DFT results

Crystal & Case & Functional & Remark & Result \\
\hline
Si dangling bond (backed by two Si and one O) near the interface of SiO2 on Si(001) (model 3) & 0.8 Å into the Si from interface 2, Fermi level at the VBM of Si, against H2 molecules & r²SCAN & one site in one model; not checked against measurements & formation energy from the H-passivated site (charge +1) 0.75 eV; formation energy from the H-passivated site (charge 0) 1.03 eV; formation energy from the H-passivated site (charge -1) 2.15 eV \\
threefold-coordinated N with a dangling bond (bonded to two Si and one Ga) near Si3N4/Al0.25Ga0.75N interfaces on polar Al0.25Ga0.75N faces & 1.1 Å into the amorphous Si3N4 from interface 1, the metal face, (0001), of Al0.25Ga0.75N against Si3N4, Fermi level at the VBM of Al0.25Ga0.75N, against H2 molecules & HSE & one site in one model; not checked against measurements & formation energy from the H-passivated site (charge +1) 0.42 eV; formation energy from the H-passivated site (charge 0) 1.92 eV; formation energy from the H-passivated site (charge -1) 3.67 eV \\
a C dangling bond (backed by three Si, a C adatom over a second-layer C) near the interface of nitrided SiO2 on the polar faces of 4H-SiC & 0.4 Å into the amorphous SiO2 from interface 1, the Si face, (0001), of 4H-SiC against nitrided SiO2, Fermi level at the VBM of 4H-SiC, against H2 molecules & r²SCAN & one site in one model; not checked against measurements & formation energy from the H-passivated site (charge +1) 0.17 eV; formation energy from the H-passivated site (charge 0) 2.23 eV; formation energy from the H-passivated site (charge -1) 5.00 eV \\
near-interface As dangling bond back-bonded to one Al, one Ga and one In in Al2O3/As-terminated In0.5Ga0.5As(001) & 0.8 Å into the In0.5Ga0.5As from interface 2, the lower As-terminated (001) face of In0.5Ga0.5As against Al2O3, Fermi level at the VBM of In0.5Ga0.5As, against H2 molecules & HSE & one site in one model; the defect moves or rebonds away from this site; not checked against measurements & formation energy from the H-passivated site (charge +1) -0.21 eV \\
near-interface Si dangling bond with two Si neighbours and one O neighbour in Al:HfO2/SiO2/Si(001) & 0.5 Å into the Si from interface 4, the lower (001) face of Si against SiO2, Fermi level at the VBM of Si, against H2 molecules & r²SCAN & one site in one model; not checked against measurements & formation energy from the H-passivated site (charge +1) 1.33 eV; formation energy from the H-passivated site (charge 0) 1.33 eV; formation energy from the H-passivated site (charge -1) 2.15 eV \\
triply O-backbonded Ge dangling bond near the interface of nitrogen-incorporated GeO2 on Ge(001) & 5.1 Å into the amorphous GeO2 from interface 1, Fermi level at the VBM of Ge, against H2 molecules & HISS & one site in one model; the defect moves or rebonds away from this site; not checked against measurements & formation energy from the H-passivated site (charge +1) 1.03 eV \\
a Si dangling bond (backed by two Si and one Ge) near the interface of nitrided SiO2 on Si0.75Ge0.25(110) strained to Si & 0.7 Å into the Si0.75Ge0.25 from interface 1, Fermi level at the VBM of Si0.75Ge0.25, against H2 molecules & HSE & one site in one model; not checked against measurements & formation energy from the H-passivated site (charge +1) 1.27 eV; formation energy from the H-passivated site (charge 0) 1.16 eV; formation energy from the H-passivated site (charge -1) 1.84 eV \\
N(Si)2 dangling-bond defect near the interfaces of Si3N4 with the polar faces of GaN & 3.4 Å into the amorphous Si3N4 from interface 2, the N face, (000-1), of GaN against Si3N4, Fermi level at the VBM of GaN, against H2 molecules & HSE & one site in one model; not checked against measurements & formation energy from the H-passivated site (charge 0) 2.15 eV; formation energy from the H-passivated site (charge -1) 3.86 eV \\